When Mg2VO4 (C2/m) is calculated with HSE, the theoretical band-gap energy is 3.18 eV.